{"compound": "a-SiO2 carrying 2.1 trimethylsilyloxy groups and 2.1 OH per square nanometre", "system": "C atom (in C5H8O2; bonded to 2 C and O) of reacted acetylacetone (enol) (turned into C6H11O2 (with CH3 from the slab, on Si)), adsorption density 0.69 nm⁻²", "method": "r2SCAN on r2SCAN+rVV10 geometries", "remark": "one small patch, and a learned potential made the glass; the surface is metastable, as it has a lower form; other products may be lower", "ground-state Bader charge of C [e]": 0.55, "C Bader charge (core-hole state, incl. hole charge) [e]": -0.61, "Bader electrons gained by the adsorbate upon core-hole creation (overestimates the charge transfer)": 0.17}